Calculated properties

When titanium cadmium iodide (Ti₂CdI₄) (C2/m) (+1.6% biaxial strain in the (001) plane) is calculated with SOGGA, the energy relative to the unstrained cell is 1.748 meV/atom and the mean in-plane stress, positive in tension is 0.669 GPa.

When Mn₂Fe₄CoNi₅ intermetallic (Pmm2) (+1% uniaxial strain along [010], other dimensions held) is calculated with MEAM (force field), the energy relative to the unstrained cell is 0.949 meV/atom and the uniaxial stress, positive in tension is 2.622 GPa.